| crystal | symmetry | case | functional | remark | result |
|---|---|---|---|---|---|
| (100) SrMgAgSn₂ surface | No. 119 | thickness t = 11.5 Å | PBEsol | - | work function Φ 3.74 eV |
| yttrium hexaboride | No. 221 | phosphorus atom occupying a boron lattice site (P_B), 1 in every 48 substituted | vdW-DF3-opt2 | - | electronic DOS in a window of about ±0.4 eV centered on the Fermi energy 0.139 states/eV per atom |
| (010) LiVTiSe₄ surface | No. 8 | thickness t = 8.7 Å | LDA | - | calculated bandgap 0.00 eV |
| Bi₂SbAs₅Te₆ | No. 6 | - | revTPSS | doubtful: it includes the strain energy of another functional's geometry | E_f -0.02 eV atom⁻¹ |
| V₄C₂Si | No. 63 | antimony atom occupying a silicon lattice site (Sb_Si), 1 in every 6 substituted | MACE-MPA-0 (machine-learned potential) | - | substitution energy 1.49 eV |
| Ti₃MoC₄ | No. 166 | neutral carbon vacancy (V_C) (next to 6 Ti), 32-atom supercell, referenced to the pure elements | r2SCAN | - | defect formation energy 1.20 eV |
| Y₂ZrAs₃ | No. 139 | - | r2SCAN+SOC | - | electronic DOS in a window of about ±0.2 eV centered on the Fermi energy 0.279 states/eV per atom |
| Co₂Pt₃ | No. 139 | - | PBEsol | - | bulk elastic modulus 260 GPa |
| Y5BSe4 | I4/m | In substituting for Y (next to 2 B and 4 Se), 1 in 15 | r2SCAN | - | substitution energy 3.75 eV |
| Mg₄RhNi | No. 123 | - | PBEsol | without LO-TO splitting | maximum zone-center phonon frequency (no LO-TO splitting) 320 cm-1 |
| IrPt3 | Pm-3m | - | HSEsol | - | calculated bandgap 0.00 eV |
| Y6TaNbO14 | C2 | - | PBEsol | - | E_f -3.50 eV atom⁻¹ |
| (010) MgHg₂SeTe₂ surface | No. 8 | thickness t = 9.0 Å | HSE06 | - | electron affinity 3.97 eV |
| Rh₇Co₂ | No. 162 | - | HSE06 | not the ground state | electronic DOS in a window of about ±0.4 eV centered on the Fermi energy 0.710 states/eV per atom; spin polarization around the Fermi energy -18.62 %; maximum spin magnetic moment on a single atom 2.431 Bohr magnetons |
| GaAl₆N₇ | No. 44 | carbon atom occupying a nitrogen lattice site (C_N) (site 1 of 4), dopant: C, 14.3% | HSE06 | doubtful: the moment doesn't fit the electron count, so bands are partly filled on this k-mesh | calculated largest Eg near the Fermi energy 0.785 eV; calculated E_gap (HOMO-LUMO) 0.000 eV; cell spin magnetic moment 0.600 Bohr magnetons; maximum spin magnetic moment on a single atom 0.232 Bohr magnetons |
| palladium(II) oxychloride | No. 141 | neutral palladium vacancy (V_Pd), 30-atom supercell, referenced to the pure elements | PBEsol | - | defect formation energy 1.65 eV |
| (112̄0) BaSrMgPd surface | No. 160 | thickness t = 4.6 Å | TASK | - | calculated bandgap 0.00 eV |
| Mg₂RuSn | No. 194 | - | PBEsol+DMFT | - | maximum PM-phase persistent d-shell moment 0.107 Bohr magnetons; largest unscreened (instantaneous) d-shell local moment 1.351 Bohr magnetons; ratio of the quasiparticle effective mass to the band mass 1.111 |
| Ba₂ZnGa₄Si₃ | No. 115 | neutral silicon vacancy (V_Si) (4-fold site), 30-site supercell | r2SCAN | - | mean outward NN displacement Δr around the defect 0.099 Å; maximum change in position of a host atom 0.134 Å |
| Ni2GeO4 | Fd-3m | Mn substituting for Ge, 1 in 8 | r2SCAN | doubtful: the result may have an error that comes from the set-up or the analysis | maximum spin magnetic moment on a single atom 3.139 Bohr magnetons |
| MgAu₅Al | No. 123 | indium atom occupying a gold lattice site (In_Au) (12-fold site), 1 in every 20 substituted | PBEsol | - | substitution energy 0.25 eV |
| RbYIn₂Cl₆ | No. 146 | neutral interstitial yttrium (Yᵢ), 30-site supercell | HSE06 | - | calculated largest Eg near the Fermi energy 2.043 eV; calculated E_gap (HOMO-LUMO) 0.883 eV; cell spin magnetic moment 1 Bohr magnetons; maximum spin magnetic moment on a single atom 0.255 Bohr magnetons |
| ordered In₀.₅Ga₀.₅B₂As₃ | No. 8 | - | PBEsol | doubtful: it relaxed to a cell whose proportions differ from the given one's by over 8% | bulk elastic modulus 104 GPa |
| Mn₂CrGeS₆ | No. 146 | neutral manganese vacancy (V_Mn) (site 1 of 2), 30-site supercell | PBEsol | - | electronic DOS in a window of about ±0.4 eV centered on the Fermi energy 0.488 states/eV per atom; spin polarization around the Fermi energy -42.43 %; cell spin magnetic moment 19 Bohr magnetons; maximum spin magnetic moment on a single atom 2.439 Bohr magnetons |